Gd4Co3Ga16 (P4/mmm), (001) surface by r²SCAN -> surface energy per unit area 1.10 J m-2
CdSe4Zn3 (I-42m), (102) slab by r²SCAN -> surface energy per unit area 0.40 J m-2
rhombohedral perovskite AlLaO3, (10-14) slab by r2SCAN+rVV10 -> surface energy per unit area 1.78 J m-2
GaNaTe2 (I4/mcm), (301) slab by r2SCAN+rVV10 -> surface energy per unit area 0.37 J m-2